compound & system & method & remark & result \\
\hline
H-passivated Si(100)-2×1 surface made up of H–Si–Si–H dimers & band of the antisymmetric C-H stretch of CH3 bonded to N (the lower in wavenumber of 2 such; 5 modes per cell) at the reacting site after the step Si-H* + Hf(NEtMe)4 → Si-Hf(NEtMe)3* + HNEtMe, cell area 1.2 nm² & rev-vdW-DF2 & the product may have lower forms & intensity-weighted centroid of the harmonic frequencies 2916 cm-1 \\
anatase TiO2 & nearest-neighbor H_{i}–F_{O} pair, charge +2, C1 but nearly Cs symmetry, local vibrational mode: the highest of 2, mainly a stretch of O-H & PBEsol at r²SCAN's lattice & the defect's name may not fit its relaxed structure & wave number within the harmonic approximation 3413 cm-1 \\